Simulation summary

MS-B86bl predicts that μ-Nb6Fe7 (#166) has a magnetic moment per atom of 0.81 μ_B/atom.

MS-B86bl predicts that Mn2Pd4SiGe (#38) (spins alternating (010) planes) has a magnetic moment per atom of 0.00 μ_B/atom.

PBEsol gives Ba3V2O7 (I4/mmm) (spins alternating (110) planes) a magnetic moment per atom of 0.00 μ_B/atom.

HSE06 gives the iron cobalt palladium silicide FeCoPd4Si10 (#12) a magnetic moment per atom of 0.20 μ_B/atom.

r2SCAN gives the lithium gadolinium antimonide Li3GdSb2 (#164) (on the lattice of Li3AcSb2) a magnetic moment per atom of 1.17 μ_B/atom.

PBEsol+SOC gives the Ca-Mn-Bi compound CaMn2Bi2 (#164) (remark: not the ground state) a magnetic moment per atom of 1.68 μ_B/atom.

MS0 gives the strontium iron ruthenium oxide Sr3FeRuO8 (#160) a magnetic moment per atom of 0.39 μ_B/atom.

SCAN+rVV10 predicts that the lanthanum manganese platinum arsenide La2MnPt3As4 (#115) (spins ferromagnetic) has a magnetic moment per atom of 0.42 μ_B/atom.